Relaxed structures from a DFT study of these cases:
- TiI4 adsorbed on a full inhibitor layer of butanethiol (bound by BuSH → C4H9S* + ½ H2; 5.6 per nm²) on bare TiN(100)
- the reaction TiI4 → TiI3* + I* at a full inhibitor layer of butanethiol (bound by BuSH → C4H9S* + ½ H2; 5.6 per nm²) on bare TiN(100)
- the reaction [C4H9S]* + TiI4 → I* + [C4H9S]TiI3 at a full inhibitor layer of butanethiol (bound by BuSH → C4H9S* + ½ H2; 5.6 per nm²) on bare TiN(100)
- TiI4 adsorbed on a full inhibitor layer of butanethiol (bound by BuSH → C4H9S* + ½ H2; 5.6 per nm²), less one molecule per cell, on bare TiN(100)
- the reaction TiI4 → TiI3* + I* at a full inhibitor layer of butanethiol (bound by BuSH → C4H9S* + ½ H2; 5.6 per nm²), less one molecule per cell, on bare TiN(100)
- the reaction [C4H9S]* + TiI4 → I* + [C4H9S]TiI3* at a full inhibitor layer of butanethiol (bound by BuSH → C4H9S* + ½ H2; 5.6 per nm²), less one molecule per cell, on bare TiN(100)

They can include metastable forms and reference structures, such as a clean host or a free molecule. Learned potentials proposed many of the starting structures, and made any amorphous part.

A slab (C36H81I4N80S9Ti81), relaxed in r2SCAN+rVV10 with the first 80 atoms held:
291
Lattice="13.3585 0 0 0 13.3585 0 0 0 32.5" pbc="T T F"
N 0 0 6
N 6.679 0 6
Ti 4.676 0.668 6
Ti 11.355 0.668 6
N 2.672 1.336 6
N 9.351 1.336 6
Ti 0.668 2.004 6
Ti 7.347 2.004 6
N 5.343 2.672 6
N 12.023 2.672 6
Ti 3.34 3.34 6
Ti 10.019 3.34 6
N 1.336 4.008 6
N 8.015 4.008 6
Ti 6.011 4.676 6
Ti 12.691 4.676 6
N 4.008 5.343 6
N 10.687 5.343 6
Ti 2.004 6.011 6
Ti 8.683 6.011 6
N 0 6.679 6
N 6.679 6.679 6
Ti 4.676 7.347 6
Ti 11.355 7.347 6
N 2.672 8.015 6
N 9.351 8.015 6
Ti 0.668 8.683 6
Ti 7.347 8.683 6
N 5.343 9.351 6
N 12.023 9.351 6
Ti 3.34 10.019 6
Ti 10.019 10.019 6
N 1.336 10.687 6
N 8.015 10.687 6
Ti 6.011 11.355 6
Ti 12.691 11.355 6
N 4.008 12.023 6
N 10.687 12.023 6
Ti 2.004 12.691 6
Ti 8.683 12.691 6
Ti 0 0 8.112
Ti 6.679 0 8.112
N 4.676 0.668 8.112
N 11.355 0.668 8.112
Ti 2.672 1.336 8.112
Ti 9.351 1.336 8.112
N 0.668 2.004 8.112
N 7.347 2.004 8.112
Ti 5.343 2.672 8.112
Ti 12.023 2.672 8.112
N 3.34 3.34 8.112
N 10.019 3.34 8.112
Ti 1.336 4.008 8.112
Ti 8.015 4.008 8.112
N 6.011 4.676 8.112
N 12.691 4.676 8.112
Ti 4.008 5.343 8.112
Ti 10.687 5.343 8.112
N 2.004 6.011 8.112
N 8.683 6.011 8.112
Ti 0 6.679 8.112
Ti 6.679 6.679 8.112
N 4.676 7.347 8.112
N 11.355 7.347 8.112
Ti 2.672 8.015 8.112
Ti 9.351 8.015 8.112
N 0.668 8.683 8.112
N 7.347 8.683 8.112
Ti 5.343 9.351 8.112
Ti 12.023 9.351 8.112
N 3.34 10.019 8.112
N 10.019 10.019 8.112
Ti 1.336 10.687 8.112
Ti 8.015 10.687 8.112
N 6.011 11.355 8.112
N 12.691 11.355 8.112
Ti 4.008 12.023 8.112
Ti 10.687 12.023 8.112
N 2.004 12.691 8.112
N 8.683 12.691 8.112
Ti 4.695 0.655 10.212
Ti 11.373 0.671 10.22
N 2.677 1.336 10.234
Ti 0.652 1.998 10.209
Ti 7.363 2.022 10.242
Ti 10.023 3.322 10.246
Ti 5.996 4.662 10.244
Ti 12.7 4.685 10.222
N 10.681 5.347 10.241
Ti 1.981 6.005 10.241
Ti 8.665 6.025 10.212
Ti 4.681 7.335 10.239
Ti 11.338 7.373 10.221
Ti 0.677 8.69 10.224
Ti 7.33 8.678 10.236
Ti 3.332 10.001 10.232
Ti 10.024 10.034 10.224
Ti 12.677 11.345 10.232
Ti 6.028 11.357 10.223
Ti 2.017 12.666 10.202
Ti 8.676 12.7 10.245
N 6.686 0.011 10.268
N 9.361 1.332 10.28
N 5.342 2.666 10.272
N 12.025 2.68 10.262
Ti 3.338 3.361 10.254
N 1.329 4.002 10.275
N 8.016 4.015 10.277
N 3.993 5.346 10.282
N 6.671 6.669 10.273
N 13.344 6.692 10.267
N 2.672 7.999 10.273
N 9.338 8.031 10.263
N 5.336 9.352 10.27
N 12.024 9.352 10.266
N 1.331 10.685 10.264
N 8.02 10.684 10.27
N 4.019 12.005 10.257
N 10.683 12.036 10.27
N 0.011 13.342 10.262
N 4.621 0.619 12.245
Ti 2.691 1.333 12.213
N 0.712 1.934 12.24
Ti 10.679 5.348 12.223
N 8.726 6.055 12.243
N 2.08 12.699 12.22
N 11.444 0.695 12.252
N 7.421 2.039 12.295
N 5.937 4.64 12.305
N 12.651 4.745 12.284
N 1.906 5.981 12.297
N 11.278 7.341 12.282
N 4.725 7.372 12.274
N 0.719 8.711 12.26
N 7.276 8.652 12.293
N 3.274 9.98 12.293
N 10.076 10.059 12.257
N 12.631 11.33 12.299
N 6.074 11.386 12.253
N 8.621 12.667 12.298
Ti 6.668 0.038 12.37
Ti 9.389 1.335 12.394
Ti 5.345 2.665 12.383
Ti 12.059 2.667 12.375
N 3.323 3.328 12.441
N 10.037 3.347 12.425
Ti 1.275 3.998 12.37
Ti 8.023 4.024 12.394
Ti 3.97 5.337 12.402
Ti 6.691 6.646 12.379
Ti 13.325 6.725 12.37
Ti 2.684 7.984 12.375
Ti 9.33 8.056 12.372
Ti 12.03 9.341 12.381
Ti 5.336 9.367 12.38
Ti 1.332 10.708 12.373
Ti 8.027 10.678 12.375
Ti 4.032 11.98 12.358
Ti 10.684 12.058 12.384
Ti 0.036 13.319 12.37
S 10.272 0.114 14.514
S 6.061 1.467 14.514
S 13.318 3.009 14.524
S 7.646 5.405 14.535
S 3.579 6.711 14.531
S 12.931 8.192 14.545
S 8.926 9.458 14.51
S 4.935 10.789 14.508
S 0.981 12.183 14.487
H 3.928 0.367 14.742
H 12.007 4.986 14.861
H 8.089 12.597 15.043
H 5.474 4.599 15.193
H 1.376 5.948 15.155
H 6.757 8.616 15.168
H 2.759 9.964 15.165
H 12.158 11.477 15.238
H 3.474 2.758 15.339
H 10.744 7.453 15.282
C 4.592 0.916 15.425
H 10.495 3.091 15.521
C 12.358 4.181 15.521
C 8.986 12.837 15.625
C 6.427 4.738 15.714
C 2.332 6.044 15.682
C 7.708 8.787 15.685
C 3.713 10.123 15.681
C 13.124 11.647 15.726
C 11.707 7.632 15.775
H 6.778 3.749 16.018
H 2.657 5.042 15.975
H 8.084 7.811 16.001
H 4.079 9.142 15.992
H 9.356 11.896 16.04
C 3.84 2.053 16.099
H 0.11 10.686 16.114
H 4.928 0.187 16.166
C 11.194 3.521 16.248
H 13.043 4.634 16.245
H 12.066 6.68 16.165
H 2.007 0.954 16.252
H 8.298 1.404 16.252
H 12.672 0.277 16.4
H 11.127 9.557 16.544
H 7.076 10.655 16.53
H 3.066 11.979 16.546
H 10.036 5.311 16.555
H 5.858 6.615 16.584
H 1.818 7.927 16.564
C 8.653 0.48 16.719
H 4.523 2.615 16.743
H 11.577 2.681 16.84
C 13.005 12.686 16.832
C 2.669 1.52 16.915
H 1.481 3.321 16.877
C 6.257 5.652 16.918
C 2.197 6.955 16.897
C 11.554 8.622 16.922
C 7.521 9.718 16.875
C 3.538 11.049 16.877
H 6.773 12.866 17.062
C 10.473 4.509 17.159
H 9.558 0.734 17.281
H 3.194 7.133 17.317
H 12.548 8.864 17.318
H 8.503 9.968 17.295
H 4.524 11.317 17.274
H 0.638 12.868 17.26
H 8.598 3.444 17.369
H 7.24 5.85 17.362
H 4.346 4.882 17.537
H 5.667 8.861 17.55
H 11.066 12.055 17.522
C 1.877 2.614 17.608
H 0.286 6.228 17.587
H 1.723 10.139 17.588
H 3.049 0.811 17.661
H 9.697 7.815 17.658
C 7.583 13.297 17.662
H 11.211 4.981 17.818
C 12.058 12.256 17.945
H 6.555 1.808 18.012
C 9.387 3.857 18.001
C 5.336 5.052 17.975
C 1.292 6.395 17.991
C 6.654 9.099 17.965
C 2.708 10.412 17.985
C 10.688 8.07 18.051
H 1.03 2.203 18.163
H 7.999 12.468 18.245
H 2.499 3.167 18.319
H 5.715 4.064 18.266
H 1.659 5.412 18.306
H 7.089 8.142 18.273
H 3.18 9.472 18.294
H 11.122 7.131 18.411
H 12.405 11.309 18.372
H 11.597 0.902 18.635
C 7.014 1.001 18.591
H 9.793 3.038 18.6
H 8.928 4.574 18.687
H 0.804 8.297 18.921
H 10.143 9.999 18.893
H 6.05 10.958 18.914
H 2.037 12.253 18.919
H 4.814 6.915 18.964
C 11.953 13.309 19.04
H 7.793 1.445 19.215
C 5.205 5.926 19.216
C 1.198 7.316 19.2
C 10.555 9.04 19.218
C 6.496 9.998 19.184
C 2.541 11.323 19.192
H 6.249 0.588 19.254
H 12.928 0.138 19.499
H 7.466 10.205 19.644
H 3.512 11.59 19.619
H 6.176 6.071 19.697
H 2.182 7.472 19.65
H 11.53 9.239 19.671
H 11.265 13.006 19.834
H 4.533 5.477 19.95
H 5.86 9.534 19.941
H 0.546 6.895 19.968
H 9.902 8.639 19.996
H 1.952 10.846 19.979
I 12.568 3.811 20.385
I 2.509 1.359 21.211
Ti 1.019 3.238 22.111
I 2.436 5.323 22.533
I 13.265 2.479 24.273

A slab (C36H81N80S9Ti80), relaxed in r2SCAN+rVV10 with the first 80 atoms held:
286
Lattice="13.3585 0 0 0 13.3585 0 0 0 27.5" pbc="T T F"
N 0 0 6
N 6.679 0 6
Ti 4.676 0.668 6
Ti 11.355 0.668 6
N 2.672 1.336 6
N 9.351 1.336 6
Ti 0.668 2.004 6
Ti 7.347 2.004 6
N 5.343 2.672 6
N 12.023 2.672 6
Ti 3.34 3.34 6
Ti 10.019 3.34 6
N 1.336 4.008 6
N 8.015 4.008 6
Ti 6.011 4.676 6
Ti 12.691 4.676 6
N 4.008 5.343 6
N 10.687 5.343 6
Ti 2.004 6.011 6
Ti 8.683 6.011 6
N 0 6.679 6
N 6.679 6.679 6
Ti 4.676 7.347 6
Ti 11.355 7.347 6
N 2.672 8.015 6
N 9.351 8.015 6
Ti 0.668 8.683 6
Ti 7.347 8.683 6
N 5.343 9.351 6
N 12.023 9.351 6
Ti 3.34 10.019 6
Ti 10.019 10.019 6
N 1.336 10.687 6
N 8.015 10.687 6
Ti 6.011 11.355 6
Ti 12.691 11.355 6
N 4.008 12.023 6
N 10.687 12.023 6
Ti 2.004 12.691 6
Ti 8.683 12.691 6
Ti 0 0 8.112
Ti 6.679 0 8.112
N 4.676 0.668 8.112
N 11.355 0.668 8.112
Ti 2.672 1.336 8.112
Ti 9.351 1.336 8.112
N 0.668 2.004 8.112
N 7.347 2.004 8.112
Ti 5.343 2.672 8.112
Ti 12.023 2.672 8.112
N 3.34 3.34 8.112
N 10.019 3.34 8.112
Ti 1.336 4.008 8.112
Ti 8.015 4.008 8.112
N 6.011 4.676 8.112
N 12.691 4.676 8.112
Ti 4.008 5.343 8.112
Ti 10.687 5.343 8.112
N 2.004 6.011 8.112
N 8.683 6.011 8.112
Ti 0 6.679 8.112
Ti 6.679 6.679 8.112
N 4.676 7.347 8.112
N 11.355 7.347 8.112
Ti 2.672 8.015 8.112
Ti 9.351 8.015 8.112
N 0.668 8.683 8.112
N 7.347 8.683 8.112
Ti 5.343 9.351 8.112
Ti 12.023 9.351 8.112
N 3.34 10.019 8.112
N 10.019 10.019 8.112
Ti 1.336 10.687 8.112
Ti 8.015 10.687 8.112
N 6.011 11.355 8.112
N 12.691 11.355 8.112
Ti 4.008 12.023 8.112
Ti 10.687 12.023 8.112
N 2.004 12.691 8.112
N 8.683 12.691 8.112
Ti 4.694 0.655 10.211
Ti 11.373 0.672 10.219
N 2.677 1.336 10.232
Ti 0.651 1.997 10.208
Ti 7.363 2.022 10.241
Ti 10.023 3.32 10.246
Ti 5.996 4.662 10.243
Ti 12.701 4.686 10.222
N 10.681 5.346 10.24
Ti 1.981 6.004 10.24
Ti 8.665 6.024 10.211
Ti 4.682 7.335 10.238
Ti 11.338 7.372 10.22
Ti 0.678 8.69 10.222
Ti 7.329 8.678 10.235
Ti 3.331 10 10.23
Ti 10.025 10.034 10.222
Ti 12.676 11.345 10.23
Ti 6.028 11.357 10.222
Ti 2.018 12.667 10.201
Ti 8.675 12.7 10.244
N 6.686 0.012 10.268
N 9.361 1.331 10.279
N 5.342 2.666 10.271
N 12.025 2.68 10.261
Ti 3.338 3.361 10.253
N 1.329 4.001 10.274
N 8.016 4.014 10.276
N 3.993 5.346 10.28
N 6.672 6.668 10.272
N 13.344 6.692 10.265
N 2.673 7.999 10.272
N 9.338 8.031 10.261
N 5.336 9.352 10.268
N 12.024 9.351 10.264
N 1.331 10.686 10.263
N 8.02 10.683 10.269
N 4.019 12.004 10.255
N 10.683 12.037 10.269
N 0.011 13.342 10.26
N 4.621 0.618 12.243
Ti 2.691 1.333 12.211
N 0.712 1.935 12.24
Ti 10.679 5.347 12.222
N 8.725 6.054 12.243
N 2.079 12.698 12.22
N 11.444 0.695 12.253
N 7.419 2.038 12.298
N 5.938 4.641 12.306
N 12.651 4.743 12.285
N 1.908 5.981 12.296
N 11.278 7.341 12.281
N 4.725 7.372 12.274
N 0.719 8.71 12.26
N 7.276 8.652 12.292
N 3.274 9.98 12.291
N 10.076 10.059 12.257
N 12.631 11.33 12.298
N 6.073 11.385 12.254
N 8.621 12.667 12.297
Ti 6.667 0.039 12.366
Ti 9.389 1.334 12.39
Ti 5.344 2.667 12.382
Ti 12.06 2.666 12.373
N 3.324 3.328 12.441
N 10.037 3.346 12.425
Ti 1.276 3.998 12.367
Ti 8.024 4.023 12.391
Ti 3.97 5.336 12.398
Ti 6.692 6.645 12.377
Ti 13.325 6.725 12.365
Ti 2.685 7.983 12.371
Ti 9.329 8.056 12.367
Ti 12.031 9.341 12.375
Ti 5.336 9.367 12.377
Ti 1.332 10.708 12.369
Ti 8.027 10.677 12.372
Ti 4.032 11.979 12.353
Ti 10.684 12.059 12.379
Ti 0.035 13.319 12.363
S 10.268 0.114 14.514
S 6.042 1.473 14.521
S 13.325 3.007 14.53
S 7.657 5.4 14.542
S 3.581 6.708 14.534
S 12.928 8.188 14.545
S 8.922 9.458 14.509
S 4.928 10.79 14.512
S 0.979 12.185 14.488
H 3.901 0.381 14.732
H 12.008 4.98 14.875
H 8.079 12.6 15.025
H 1.374 5.941 15.139
H 5.485 4.593 15.2
H 6.749 8.619 15.156
H 2.749 9.961 15.158
H 12.153 11.471 15.221
H 10.735 7.448 15.266
C 4.567 0.918 15.421
H 3.435 2.754 15.367
H 10.488 3.116 15.541
C 12.367 4.177 15.532
C 8.973 12.837 15.613
C 6.437 4.735 15.721
C 2.325 6.038 15.674
C 7.698 8.789 15.677
C 3.701 10.121 15.678
C 13.114 11.642 15.717
C 11.694 7.628 15.766
H 6.787 3.747 16.03
H 2.648 5.035 15.969
H 8.07 7.813 15.997
H 4.066 9.139 15.99
H 9.336 11.893 16.029
C 3.82 2.046 16.115
H 0.099 10.68 16.104
H 4.9 0.177 16.152
H 8.285 1.403 16.237
H 12.049 6.677 16.161
H 1.98 0.964 16.293
C 11.209 3.512 16.265
H 13.053 4.633 16.251
H 12.651 0.267 16.395
H 11.106 9.555 16.523
H 7.057 10.656 16.515
H 3.041 11.971 16.54
H 10.095 5.313 16.65
H 5.87 6.617 16.579
H 1.798 7.917 16.555
C 8.635 0.478 16.705
H 4.513 2.609 16.749
H 11.59 2.647 16.821
C 12.982 12.674 16.826
C 6.263 5.654 16.92
C 2.179 6.946 16.889
C 11.532 8.622 16.908
C 7.506 9.722 16.864
C 3.519 11.045 16.874
C 2.669 1.5 16.952
H 1.495 3.311 17.016
H 6.751 12.869 17.035
C 10.52 4.481 17.221
H 9.537 0.73 17.273
H 3.172 7.127 17.316
H 12.523 8.868 17.309
H 8.486 9.979 17.283
H 4.504 11.32 17.27
H 0.61 12.856 17.266
H 8.642 3.417 17.404
H 7.244 5.85 17.37
H 4.344 4.897 17.528
H 5.655 8.863 17.544
H 11.036 12.04 17.488
H 0.262 6.23 17.562
H 9.669 7.823 17.637
H 1.707 10.133 17.59
C 7.557 13.3 17.641
H 3.066 0.762 17.66
C 1.913 2.579 17.71
H 11.273 4.913 17.891
C 12.022 12.235 17.924
H 6.537 1.815 17.971
C 9.425 3.824 18.047
C 5.331 5.064 17.973
C 1.267 6.379 17.973
C 10.66 8.074 18.033
C 6.641 9.105 17.957
C 2.693 10.406 17.984
H 7.965 12.471 18.23
H 1.084 2.156 18.283
H 5.702 4.076 18.272
H 1.627 5.388 18.27
H 7.079 8.15 18.267
H 3.167 9.466 18.29
H 12.363 11.283 18.344
H 2.57 3.108 18.407
H 11.088 7.133 18.394
H 11.559 0.872 18.634
C 6.983 1.008 18.56
H 9.822 2.998 18.643
H 8.959 4.536 18.732
H 4.813 6.937 18.945
H 0.787 8.266 18.936
H 10.109 10.002 18.873
H 6.034 10.966 18.9
H 2.023 12.243 18.927
C 11.903 13.272 19.032
H 6.208 0.602 19.214
H 7.757 1.451 19.191
C 5.195 5.947 19.207
C 1.178 7.28 19.198
C 10.524 9.045 19.199
C 6.483 10.008 19.173
C 2.53 11.313 19.196
H 12.871 0.086 19.511
H 2.163 7.426 19.649
H 7.452 10.219 19.631
H 3.503 11.578 19.618
H 6.163 6.09 19.694
H 11.498 9.249 19.651
H 11.199 12.959 19.806
H 4.514 5.508 19.939
H 5.848 9.545 19.933
H 0.523 6.851 19.959
H 9.871 8.644 19.978
H 1.945 10.83 19.981

A slab (C36H81I4N80S9Ti81), relaxed in r2SCAN+rVV10 with the first 80 atoms held:
291
Lattice="13.3585 0 0 0 13.3585 0 0 0 32.5" pbc="T T F"
N 0 0 6
N 6.679 0 6
Ti 4.676 0.668 6
Ti 11.355 0.668 6
N 2.672 1.336 6
N 9.351 1.336 6
Ti 0.668 2.004 6
Ti 7.347 2.004 6
N 5.343 2.672 6
N 12.023 2.672 6
Ti 3.34 3.34 6
Ti 10.019 3.34 6
N 1.336 4.008 6
N 8.015 4.008 6
Ti 6.011 4.676 6
Ti 12.691 4.676 6
N 4.008 5.343 6
N 10.687 5.343 6
Ti 2.004 6.011 6
Ti 8.683 6.011 6
N 0 6.679 6
N 6.679 6.679 6
Ti 4.676 7.347 6
Ti 11.355 7.347 6
N 2.672 8.015 6
N 9.351 8.015 6
Ti 0.668 8.683 6
Ti 7.347 8.683 6
N 5.343 9.351 6
N 12.023 9.351 6
Ti 3.34 10.019 6
Ti 10.019 10.019 6
N 1.336 10.687 6
N 8.015 10.687 6
Ti 6.011 11.355 6
Ti 12.691 11.355 6
N 4.008 12.023 6
N 10.687 12.023 6
Ti 2.004 12.691 6
Ti 8.683 12.691 6
Ti 0 0 8.112
Ti 6.679 0 8.112
N 4.676 0.668 8.112
N 11.355 0.668 8.112
Ti 2.672 1.336 8.112
Ti 9.351 1.336 8.112
N 0.668 2.004 8.112
N 7.347 2.004 8.112
Ti 5.343 2.672 8.112
Ti 12.023 2.672 8.112
N 3.34 3.34 8.112
N 10.019 3.34 8.112
Ti 1.336 4.008 8.112
Ti 8.015 4.008 8.112
N 6.011 4.676 8.112
N 12.691 4.676 8.112
Ti 4.008 5.343 8.112
Ti 10.687 5.343 8.112
N 2.004 6.011 8.112
N 8.683 6.011 8.112
Ti 0 6.679 8.112
Ti 6.679 6.679 8.112
N 4.676 7.347 8.112
N 11.355 7.347 8.112
Ti 2.672 8.015 8.112
Ti 9.351 8.015 8.112
N 0.668 8.683 8.112
N 7.347 8.683 8.112
Ti 5.343 9.351 8.112
Ti 12.023 9.351 8.112
N 3.34 10.019 8.112
N 10.019 10.019 8.112
Ti 1.336 10.687 8.112
Ti 8.015 10.687 8.112
N 6.011 11.355 8.112
N 12.691 11.355 8.112
Ti 4.008 12.023 8.112
Ti 10.687 12.023 8.112
N 2.004 12.691 8.112
N 8.683 12.691 8.112
Ti 4.664 0.659 10.236
Ti 11.369 0.675 10.226
Ti 0.656 1.995 10.231
Ti 7.356 2.01 10.224
Ti 3.35 3.344 10.23
Ti 10.008 3.332 10.238
Ti 5.996 4.667 10.236
Ti 12.695 4.684 10.224
Ti 1.989 6.011 10.235
Ti 8.695 6.015 10.225
Ti 4.685 7.349 10.224
Ti 11.341 7.341 10.236
Ti 0.678 8.691 10.222
Ti 7.334 8.674 10.235
Ti 3.327 10.009 10.235
Ti 10.032 10.026 10.223
Ti 6.024 11.359 10.221
Ti 12.68 11.351 10.238
Ti 2.014 12.692 10.223
Ti 8.671 12.685 10.235
N 6.675 0.008 10.263
N 2.668 1.341 10.259
N 9.356 1.327 10.27
N 5.345 2.661 10.271
N 12.018 2.681 10.269
N 1.338 4.002 10.259
N 8.008 4.015 10.267
N 3.999 5.349 10.268
N 10.688 5.334 10.27
N 6.682 6.668 10.269
N 13.351 6.69 10.268
N 2.675 8.006 10.267
N 9.345 8.024 10.267
N 12.026 9.343 10.269
N 5.337 9.357 10.265
N 1.33 10.694 10.266
N 8.02 10.677 10.268
N 4.012 12.012 10.27
N 10.683 12.033 10.268
N 0.006 13.348 10.271
N 6.072 11.385 12.25
N 2.064 12.712 12.249
N 4.615 0.631 12.297
N 11.422 0.703 12.262
Ti 2.668 1.356 12.343
N 0.627 1.986 12.284
N 7.405 2.035 12.252
N 9.95 3.307 12.296
N 3.371 3.357 12.303
Ti 1.347 3.989 12.322
N 5.936 4.64 12.29
N 12.742 4.711 12.253
N 1.933 5.986 12.288
N 8.741 6.041 12.258
N 11.286 7.316 12.295
N 4.734 7.376 12.257
N 7.278 8.649 12.291
N 0.728 8.713 12.254
N 3.273 9.985 12.293
N 10.08 10.052 12.254
N 12.625 11.327 12.3
N 8.614 12.657 12.289
Ti 6.669 0.024 12.374
Ti 9.366 1.315 12.376
Ti 5.344 2.647 12.37
Ti 12.019 2.696 12.385
Ti 8.005 4.028 12.375
Ti 10.703 5.318 12.385
Ti 3.991 5.355 12.377
Ti 6.689 6.655 12.372
Ti 13.345 6.711 12.379
Ti 2.686 7.987 12.375
Ti 9.342 8.036 12.374
Ti 12.035 9.337 12.376
Ti 5.338 9.37 12.374
Ti 1.33 10.705 12.387
Ti 8.031 10.666 12.37
Ti 4.023 11.996 12.371
Ti 10.681 12.05 12.38
Ti 0.024 13.335 12.378
S 10.261 0.088 14.506
S 6.318 1.409 14.514
S 11.614 4.099 14.515
S 7.591 5.418 14.505
S 3.588 6.761 14.511
S 12.939 8.138 14.513
S 8.941 9.438 14.502
S 4.962 10.751 14.5
S 0.974 12.091 14.513
I 1.979 2.509 15.02
H 4.204 0.496 15.241
H 9.46 3.215 15.171
H 5.408 4.602 15.155
H 1.407 5.936 15.153
H 10.756 7.332 15.152
H 6.762 8.633 15.166
H 2.806 9.921 15.215
H 8.091 12.608 15.167
H 12.176 11.289 15.252
C 5.168 0.689 15.722
C 10.402 3.423 15.692
C 6.364 4.75 15.67
C 2.358 6.097 15.675
C 11.709 7.47 15.673
C 7.723 8.767 15.674
C 3.78 10.057 15.696
C 9.043 12.779 15.682
C 13.122 11.533 15.75
H 10.807 2.467 16.031
H 6.726 3.764 15.973
H 2.72 5.115 15.986
H 12.063 6.479 15.966
H 8.078 7.775 15.962
H 4.152 9.065 15.965
H 9.42 11.803 15.997
H 5.581 13.08 16.015
H 0.148 10.609 16.19
H 12.536 0.159 16.274
H 8.387 1.275 16.545
H 9.743 5.301 16.502
H 5.763 6.616 16.541
H 4.559 2.549 16.601
H 1.732 7.952 16.561
H 11.134 9.337 16.578
H 7.142 10.626 16.575
H 3.182 11.889 16.631
C 12.92 12.631 16.788
C 8.869 0.349 16.875
C 4.992 1.601 16.928
C 10.186 4.367 16.864
C 6.207 5.671 16.869
C 2.17 7.001 16.881
C 11.54 8.368 16.89
C 7.582 9.673 16.888
C 3.671 10.953 16.919
H 0.534 12.919 17.205
H 9.856 0.628 17.258
H 11.159 4.623 17.298
H 7.2 5.909 17.267
H 3.15 7.232 17.314
H 12.524 8.563 17.33
H 8.579 9.9 17.282
H 4.68 11.213 17.261
H 5.972 1.823 17.365
H 3.146 0.663 17.519
H 8.315 3.535 17.527
H 0.318 6.097 17.508
H 9.651 7.537 17.489
H 11.11 11.703 17.512
H 4.365 4.823 17.6
H 5.741 8.817 17.597
H 7.065 12.808 17.634
H 1.896 10.053 17.736
C 9.304 3.756 17.947
C 1.292 6.35 17.944
C 10.632 7.732 17.937
C 11.978 12.23 17.926
C 4.096 0.955 17.978
C 5.364 5.063 17.985
C 6.739 9.044 17.99
C 8.066 13.066 18.001
C 2.911 10.298 18.066
H 9.726 2.792 18.248
H 1.738 5.393 18.241
H 11.037 6.753 18.212
H 4.565 0.036 18.343
H 5.815 4.11 18.287
H 7.178 8.08 18.269
H 3.386 9.344 18.318
H 8.536 12.117 18.279
H 11.59 13.139 18.396
I 13.228 2.628 18.641
H 13.062 10.46 18.588
H 3.17 2.709 18.849
H 8.745 5.621 18.915
H 4.788 6.931 18.929
H 0.668 8.192 18.914
H 7.487 1.552 19
H 10.106 9.58 18.952
H 6.18 10.891 18.986
C 12.648 11.384 18.998
H 2.371 12.135 19.082
C 7.952 0.591 19.236
C 3.818 1.868 19.167
C 9.16 4.644 19.175
C 5.249 5.977 19.197
C 1.104 7.224 19.176
C 10.468 8.576 19.192
C 6.619 9.92 19.228
C 2.85 11.178 19.305
H 0.106 11.94 19.461
H 4.719 2.314 19.591
H 10.131 4.816 19.647
H 6.235 6.194 19.616
H 8.938 0.804 19.657
H 2.061 7.418 19.668
H 11.42 8.689 19.715
H 7.601 10.107 19.672
H 3.852 11.386 19.691
H 11.948 11.108 19.788
H 8.504 4.189 19.921
H 0.448 6.746 19.906
H 9.757 8.12 19.886
H 7.357 0.109 20.016
H 3.386 1.239 19.982
H 4.642 5.525 19.984
H 5.992 9.45 19.989
H 2.276 10.708 20.106
Ti 1.683 2.31 20.436
I 2.3 4.453 21.722
I 1.313 0.311 22.013
